Calculated properties

formula  space group  case  functional  remark  result
monoclinic hafnium oxide  P21/c, no. 14  carbon-yttrium pair (C_O–Y_Hf), charge 0, spin 1/2, on the O site with 3 Hf at a mean 2.08 Å, about C1 symmetry, nucleus: Hf with 6 O at 2.07 to 2.27 Å and 1 C at 2.23 Å, 2.23 Å from the atom with the most spin  HSE06  the isotropic part lacks core polarization  ¹⁷⁷Hf Fermi contact hyperfine interaction -20.8 MHz; ¹⁷⁷Hf dipolar HFC A_dip (A∥ = A_iso + 2A_dip) 1.12 MHz
intermediate complex in the ligand exchange MoH(O)2Cl + AlH3 → MoH2(O)2 + AlH2Cl in the gas phase  -  singlet, Mo–Cl not yet broken, Mo–H already formed, no other reacting bond present  PBE0-D3(BJ)//ωB97X-D3(BJ)  not checked against measurements  relative enthalpy ΔH at 298 K (isolated reactants taken as zero) -169.4 kJ/mol
F_O in a stack of (001)-oriented m-HfO2 between (111)-oriented TiN electrodes  -  in m-HfO2, 8.4 Å from the outermost atomic plane of the electrode at interface 1, coordinated by 3 Hf, 6.3×10¹³ cm⁻²  r2SCAN  one site in one model  defect-to-electrode electron transfer (Bader charge analysis) 0.01; shortest bond distance from the F atom, to a neighboring Hf 2.160 Å; Bader effective charge of the F atom (negative = electrons gained) -0.81 e
Q³ α-cristobalite SiO2(101) surface (4.9 SiOH nm⁻²)  -  band of the bend of OH bonded to Si (mixed with the Si-O stretch of OH bonded to Si; motion of the slab's own bonds; 2 modes per cell) at the reacting site after the step O-MoOCl3* + H → O-MoOCl2* + HCl (earlier: MoOCl4 binds at O-H and loses Cl as HCl), 1.6 nm² per periodic cell  r2SCAN+rVV10  not checked against measurements; the product may have lower forms  out-of-plane IR intensity per cell 290 km/mol